Simulation summary

| Formula | Symmetry | Theory | Remark | Result |
|---|---|---|---|---|
| rhombohedral Na2SnGeBr6 | R3 | r²SCAN+rVV10 | - | energy separation between the two highest valence bands 0.99 eV |
| ScMnP | P-62m | r2SCAN | - | unscreened Drude plasma frequency ħω_p 1.92 eV; lowest bare plasma energy over all polarisations 1.38 eV; lowest plasmon energy 18.10 eV; solar absorptivity of the opaque material 51 %; daylight transmission at 10 nm thickness 29 %; hyperbolic spectral bandwidth Δ(ħω) 0.00 eV |
| rhombohedral NaCaCl3 | R-3 | r²SCAN+rVV10 | - | me* in the ab plane 0.43 m_0; electron m* (∥ c) 0.47 m_0 |
| monoclinic CaMo2O2(PO4)2 | C2/c | HSE06 | - | calculated Eg (direct) 1.72 eV |
| tetragonal Sr4FeSnO8 | P4/mmm | HSE06 | - | highest Fe on-site moment magnitude within atom-centered spheres 3.52 Bohr magnetons |
| cubic InCr2Se4 | Fd-3m | r2SCAN | - | mean net atomic charge of In from Bader analysis 1.06 e; mean net atomic charge of Cr from Bader analysis 1.23 e; mean net atomic charge of Se from Bader analysis -0.88 e |
| monoclinic Rb4GeO4 | P2_1/c | r2SCAN | - | linear pressure coefficient of Eg 165 meV/GPa; calculated slope of Eg versus the natural logarithm of volume -4.69 eV; calculated hydrostatic deformation potential of the lowest direct gap (dE/d ln V) -4.60 eV; bulk modulus of elasticity 28.5 GPa |
| C17H13AgClN3O4S | P-1 | r²SCAN+rVV10 | - | N–H nearest-neighbor distance 1.02 Å; C–H nearest-neighbor distance 1.08 Å; C–O nearest-neighbor distance 1.25 Å; C–N nearest-neighbor distance 1.34 Å; nearest-neighbour spacing d(C–C) 1.38 Å; O–S nearest-neighbor distance 1.44 Å |
| triclinic C4H12O10Sr | P-1 | r²SCAN+rVV10 | - | DOS effective mass md* of the conduction band 4.9 m_0; conduction band effective density of states Nc at room temperature 2.7e+20 cm⁻³; energy distance from the lowest conduction band to the next 0.02 eV; hole effective mass 6.1 m_0; density of states effective mass of holes 7.3 m_0; effective density of states in the valence band at room temperature 5e+20 cm⁻³ |
| NbFe2Pt | P4/mmm | r2SCAN | - | ΔHf -0.20 eV/atom |
| tetragonal LaNiCuGe2 | P4/nmm | r2SCAN | metallic, and in good metals electrons carry most of the heat | B/G ratio 1.85; longitudinal sound velocity 5.00 km s⁻¹; transverse speed of sound 2.80 km s⁻¹; average sound velocity 3.12 km s⁻¹; Debye temp. 357 K; minimum lattice thermal conductivity 0.87 W/(m·K) |
| trigonal PaTaVO6 | P-31c | r²SCAN+U | - | ΔHf -3.15 eV/atom |
| trigonal AcRhRuO6 | P312 | r2SCAN | - | ΔHf -1.80 eV/atom |
| tetragonal CoRuS2 | P-4m2 | r²SCAN+rVV10 | - | ε2^inter(3 eV) 13; ε2^inter(5 eV) 2.0 |
| hexagonal La3RhIrPdSn3 | P-6 | r2SCAN | - | electron occupation of the 5d subshell per iridium atom 8.1; EF-referenced center of mass of the occupied Ir 5d partial DOS -2.29 eV; electron occupation of the 4d subshell per palladium atom 9.3; EF-referenced center of mass of the occupied Pd 4d partial DOS -3.15 eV; electron occupation of the 5s subshell per tin atom 1.3; EF-referenced center of mass of the occupied Sn 5s partial DOS -7.43 eV |
| hexagonal Cs2MnH6 | P6_3mc | r2SCAN | - | magnetisation μ0M 0.21 T |
| tetragonal MgSnBi2 | I-42d | r²SCAN+rVV10 | - | EF-referenced center of mass of the occupied Bi 6p partial DOS -2.14 eV |
| monoclinic IrPtB | P2_1/m | r2SCAN | - | unscreened Drude plasma frequency ħω_p 7.05 eV; lowest bare plasma energy over all polarisations 6.33 eV; Q_LSP (−ε′/ε″) at 633 nm 0.55; solar absorptivity of the opaque material 32 %; daylight transmission at 10 nm thickness 28 %; hyperbolic spectral bandwidth Δ(ħω) 0.00 eV |
| orthorhombic Y2FeIrGa4 | Amm2 | r2SCAN | - | average Bader volume per Y atom 15.2 Å³; average Bader volume per Fe atom 16.5 Å³; average Bader volume per Ir atom 24.4 Å³; average Bader volume per Ga atom 18.2 Å³ |
| tetragonal Ir4Zn2InSn | P4/mmm | r2SCAN | - | DOS at EF with SOC 0.16 per eV per atom |
| monoclinic CuInMo2O8 | C2/c | r2SCAN | - | Vzz at the Cu nucleus -1.10 ×10²¹ V/m²; asymmetry parameter of the electric field gradient at Cu 0.06; magnitude of e²qQ/h at the Cu site 5.86 MHz; highest pure quadrupole resonance frequency of copper 2.93 MHz; Vzz at the In nucleus 4.96 ×10²¹ V/m²; asymmetry parameter of the electric field gradient at In 0.64 |
| monoclinic La2Bi2O7 | P2_1 | r2SCAN | - | G-modulus 37.0 GPa; Young's modulus E 99.3 GPa; Poisson's ratio ν 0.34; ρ_calc 7.77 g cm⁻³; bulk modulus of elasticity 105 GPa; universal anisotropy index A^U 0.40 |
| monoclinic KLaSiTe4 | P2_1 | r²SCAN with spin–orbit coupling | - | magnitude of the valence-band spin splitting 31 meV; spin-splitting parameter α of the valence band 0.43 eV Å; conduction-band spin splitting 7 meV; SOC-induced spin-splitting parameter α (conduction band) 0.11 eV Å |
| orthorhombic TaPdP2 | Pnma | r2SCAN | - | σ_abs/V for a small spherical nanoparticle in water at λ = 400–700 nm 13 μm²/μm³; σ_abs/V for a small spherical nanoparticle in water at λ = 700–1350 nm 4.1 μm²/μm³ |